Interstitial Ge in In3GaO6 (Ia-3) was studied in r2SCAN, against HSE06's band edges, where its deepest defect energy level (above the VBM or below the CBM, whichever is closer) equals 0.76 eV.
tetragonal B₂Mn₅Si (I4/mcm, No. 140) was studied in r2SCAN+rVV10, where its average volume per atom equals 10.0 Å³/atom.
Within the RPA on formation and cohesion (on r2SCAN's orbitals), Ti5TaC3 (C2/m) is found to have an atomisation energy per atom within the random phase approximation (RPA) of 6.49 eV per atom.
hexagonal Cs₂Ge₃O₉Zr (P6₃/m, No. 176) was studied in r²SCAN, where its formation energy equals -2.33 eV per atom.
Within r²SCAN, hexagonal sodium nickel germanide (NaNi₆Ge₄) (P6̄m2, No. 187) is found to have a formation energy of -0.26 eV per atom.
Within r²SCAN, a (210) slab of cubic scandium zinc nitride (Sc₃ZnN) (Pm3̄m, No. 221) is found to have a surface formation energy of 1.83 J m⁻².
Within HSE06+D3, orthorhombic CdHg₂SSe₂ (Cmc2₁, No. 36) is found to have a calculated direct band gap of 0.67 eV, a calculated electronic band gap Eg with SOC included of 0.59 eV, a ρ_calc of 7.24 g/cm3 and an energy relative to competing phases of 23 meV atom⁻¹.
monoclinic terbium iron silicide (Tb₂FeSi₂) (C2/m, No. 12) was studied in r2SCAN+rVV10 (remark: 4f moments left out), where its max. atomic moment equals 2.40 Bohr magnetons, its volume magnetization μ0M equals 0.00 T, its spin polarization ratio at the Fermi energy (absolute value) equals 0.00 % and its FM stabilisation energy against the most favourable competing order equals -75 meV per magnetic atom.
Within the study of adsorption in HSE06 (starting from r2SCAN's structures), a (101) slab of orthorhombic bismuth niobium oxide (BiNbO₄) (Pnna, No. 52) is found to have an energy of adsorption of CO from the Heyd–Scuseria–Ernzerhof (HSE06) functional of -0.24 eV.
Within HSE06 with spin-orbit coupling where it matters, at 300 K, orthorhombic GeMg₂O₄ (Pnma, No. 62) is found to have a m*_DOS,e (HSE06) of 0.39 mₑ.
tetragonal barium zirconium oxide (Ba₄Zr₃O₁₀) (I4/mmm, No. 139) was studied in G0W0 from r2SCAN (with r2SCAN's spin-orbit coupling added), where its calculated G0W0+SOC direct band gap equals 5.44 eV and its calculated ΔEg (direct minus fundamental, SOC-corrected G0W0) equals 0.21 eV.
Within r2SCAN+rVV10, tetragonal tin telluride (SnTe₂) (I4/mcm, No. 140) is found to have an average volume per atom of 31.6 Å³/atom.
Within r²SCAN, a (001) slab of tetragonal calcium tungsten oxide (CaWO₄) (I4₁/a, No. 88) (remark: on (001), next to Ca, O and W) is found to have an activation barrier Ea for H₂(ads) dissociation calculated with the r2SCAN functional of 1.55 eV, a r²SCAN barrier height Eb for dissociative chemisorption of gaseous H₂ of 1.443 eV and a TS energy for H₂ bond scission calculated with the r2SCAN meta-GGA of 1.44 eV.
Within r2SCAN+rVV10, monoclinic silver mercury indium selenide (AgHg₂InSe₄) (Cm, No. 8) is found to have a formation energy of -0.35 eV per atom.
Within HSE, Hg3BeSe4 (P-43m) is found to have a calculated electronic band gap of 0.85 eV.
Within r2SCAN+rVV10, Hg4CdTe5 (I-4m2) is found to have an average volume per atom of 34.7 Å³/atom.